r²SCAN+rVV10 run on initially bare Ag(111), after adsorbing 4.6 S per nm², 0.86 nm² cell (remark: a rebuilt layer, which a real surface needn't reach) finished: initial mean Bader charge of surface Ag later bonded to 1 added S = -0.01 e, mean Bader charge of surface Ag bonded to 1 added S, after modification = 0.13 e, dbb(Ag–Ag), mean over intact back bonds, before modification, surface Ag bonded to 1 added S = 2.881 Å, ⟨d(Ag–Ag)⟩ of the intact back bonds after modification for surface Ag bonded to 1 of the added S atoms = 2.884 Å
LAK on r²SCAN geometries run on amorphous In-Zn oxide (In:Zn = 1:5), O atom (bonded to 4 Zn; 3.13 Å from the defect) at an O vacancy (charge 0; the missing O was bonded to 1 In and 3 Zn; nearest metals Zn at 1.3 Å, Zn at 1.5 Å, Zn at 2.1 Å, In at 2.6 Å and In at 3.4 Å) (remark: such values missed their lab check; a learned potential made the glass; includes a lasting rearrangement of the glass) finished: ¹⁷O quadrupolar coupling constant C_Q = -3.52 MHz
B3LYP-D4/C-PCM run on the intermediate in the aqueous cleavage of the Si-Si bond of SiF3-SiH3 (a cluster model of silicon) by water (helped by H3PO4), 3 further explicit waters, etchant at 1 mol/L, associative path; at this point: adduct finished: Si(central)–Si(leaving) bond length = 2.346 Å, silicon–oxygen distance in the new bond = 1.692 Å, angle θ between the newly formed bond and the bond to the leaving group (LG) = 125 °
DFT (r2SCAN) run on amorphous multicomponent oxide with In, Ga and Zn cations in a mole ratio of 1:3:6, Zn atom (bonded to 4 O; 3.50 Å from the defect) at interstitial H (charge -1; as a hydroxyl; nearest metals Zn at 2.4 Å, Ga at 2.4 Å, Zn at 2.5 Å, Zn at 2.6 Å and Ga at 2.6 Å) (remark: such values missed their lab check; a learned potential made the glass; metals trap two of the electrons, and in HSE06 such forms are almost never as stable as charge +1; includes a lasting rearrangement of the glass) finished: zinc-67 quadrupolar coupling C_Q = 33.4 MHz, quadrupole asymmetry parameter η = 0.63
RPBE on rescaled rev-vdW-DF2 geometries run on Ga substituted for one N atom in the top plane of the N-terminated ε-TaN(10-11) surface, Ga relaxes off the site (remark: the same calculation in rev-vdW-DF2 missed its lab check on pure metals; metastable, as the impurity lies lower away from the site) finished: Ga-for-N substitution energy relative to gas-phase GaH3 less 3/2 H2 (Ga source) and gas-phase NH3 less 3/2 H2 (N sink) = 0.25 eV, energy change on moving the impurity to this site from an equivalent site 4.8 Å below the surface = -5.13 eV
rev-vdW-DF2 run on scission of surface-bound SiCl2CH3 into surface-bound CH3 and SiCl2 on the Co/Si termination of CoSi2(110) (remark: this method missed its lab check) finished: forward barrier Ea,fwd, referenced to the adsorbed reactant = 0.99 eV
rev-vdW-DF2 run on adsorbate-free rutile-type TiO2(110), ordered monolayer of the phosphonic acid C10H6F17O3P (R-PO(OH)2 → RPO3H* + H*, R = 1H,1H,2H,2H-perfluorodecyl, H* on a surface anion) (remark: not checked against measurements; sensitive to the slab's thickness; a small difference, which magnifies errors) finished: differential reaction energy per molecule from 2.09 to 2.61 molecules/nm² (negative = favorable) = -2.9 eV, differential reaction energy per molecule from 2.61 to 3.49 molecules/nm² (negative = favorable) = -1.5 eV
B3LYP-D4/C-PCM run on In(OH)F(H2O)–NHIn(OH)2(H2O) in aqueous solution, before any attack on the bond shown by the dash finished: In-N bond distance (bond to the leaving group) = 2.165 Å
r²SCAN+rVV10 run on hydroxylated m-HfO2(001) slab with 7.6 bridge-bonded OH per nm² of surface, Cl atom (bonded to Hf; one of 2 alike) of intact adsorbed HfCl4, coverage 0.95 per nm² (remark: partly dissociated, with a bond stretched by over 18%) finished: Cl-Hf bond distance = 2.36 Å, height above the topmost non-hydrogen atom of the adsorbate-free surface = 3.4 Å
hybrid DFT (HSE06) run on diamond-cubic germanium (Fd-3m, no. 227), Ga_Ge–V_Ge center, at the measured lattice, charge 0, spin 1/2, about Cs symmetry, nucleus: Ga with 3 Ge at 2.42 to 2.43 Å, part of the defect, 3.98 Å from the atom with the most spin (remark: sensitive to the k-mesh) finished: spin density integrated over the atom's Voronoi cell = -0.001 electrons, p-orbital spin population in the atom's PAW sphere = -0.002 electrons, Nd↑ − Nd↓ in the atom's PAW sphere = 0.001 electrons
LAK on r²SCAN geometries run on a-InGaO (In:Ga = 1:1), O atom (bonded to 2 In and 1 Ga; 3.08 Å from the defect) at an O vacancy holding one H (charge +1; as H on metal; the missing O was bonded to 3 In and 1 Ga; nearest metals In at 2.0 Å, In at 2.1 Å, Ga at 2.4 Å, In at 2.6 Å and In at 3.8 Å) (remark: such values missed their lab check; a learned potential made the glass) finished: ¹⁷O quadrupolar coupling constant C_Q = 4.38 MHz
PBEsol + harmonic transition-state theory on rescaled r²SCAN geometries and vibrations run on cubic IrAl (Pm-3m, no. 221), interstitial Br diffusion (remark: not checked against measurements; the real crystal is probably full of vacancies, unlike this ideal one; the small cell strains the interstitial, raising its energy; the small cell strains the saddle, raising its energy; the path seems to pass a lower site, so the real barrier is higher; most of the impurity would be trapped at vacancies, so a measured diffusivity would be lower) finished: common logarithm of the diffusion constant in m² s⁻¹ at 100 °C = -21.3, common logarithm of the diffusion constant in m² s⁻¹ at 400 °C = -15.1, common logarithm of the diffusion constant in m² s⁻¹ at 800 °C = -12.3, Arrhenius activation energy Ea of diffusion at 400 °C = 1.03 eV, log₁₀[D₀/(m² s⁻¹)] at 400 °C = -7.4
rev-vdW-DF2 run on 4-atom rhenium nucleus on the surface of monolayer MoSe2, lowest form found, unreacted with the surface (remark: the same calculation in r2SCAN+rVV10 missed its lab check; rests on an intact structure that is metastable against reacting with the surface) finished: binding energy per atom relative to isolated adatoms (positive = bound) = 2.90 eV, binding energy of one atom to the rest of the adsorbed cluster, relative to an isolated adatom (positive if bound) = 4.16 eV, E/atom above the bulk metal = 3.79 eV, Eb/n relative to isolated gas-phase atoms (positive = bound) = 4.29 eV, ΔE of fission into supported clusters of size 2 and 2 = 4.63 eV
harmonic transition-state theory on RPBE//rev-vdW-DF2 run on elementary step Rh(CH2CHCH2)(CH2CHCH)* → Rh(CH2CHCH2)* + CH2CHCH* over the Al/Rh termination of RhAl(110) after deposition of 11.9 Al atoms per nm², 1.01 nm² cell (remark: DFT didn't follow the whole path) finished: log₁₀ of the forward rate constant kf (s⁻¹) at 200 °C = 9.1, log₁₀ of the forward rate constant kf (s⁻¹) at 300 °C = 9.8, log₁₀ of the forward rate constant kf (s⁻¹) at 400 °C = 10.3, log₁₀(k_−1/s⁻¹), reverse step, per site with θ = 1 for each reacting adsorbate, T = 300 °C = -4.7
optB88-vdW//rev-vdW-DF2 run on the reaction AlH(CH3)2* → Al(CH3)2* + H* on Al/Sc-terminated Al3Sc(111) precovered with 5.2 I per nm², 1.16 nm² cell (remark: this method puts whole depositions too far uphill; an adsorbed state may be short-lived; the layer rearranges into a higher form than its reference, and a lower one may exist) finished: reaction energy for separately adsorbed reactants and products = -0.22 eV
hybrid DFT (HSE06) run on monoclinic zirconium(IV) oxide, Mg_Zr–Nb_Zr center, in its lowest form at each charge (remark: the supercell may bias an open shell's anisotropy; its two charges lie on unlike sites or axes; not checked against measurements) finished: (-1/-2) charge transition level above the VBM at -1.5% hydrostatic volume change = 4.347 eV, (-1/-2) charge transition level above the VBM at +1.5% hydrostatic volume change = 4.256 eV, Fermi level above EV at which the stable charge state changes between -1 and -2, with -2% biaxial strain in the (001) plane = 4.485 eV, Fermi level above EV at which the stable charge state changes between -1 and -2, with +2% biaxial strain in the (001) plane = 4.146 eV, (-1/-2) charge transition level above the VBM at -1% strain under uniaxial stress along [100] = 4.339 eV, (-1/-2) charge transition level above the VBM at +1% strain under uniaxial stress along [100] = 4.238 eV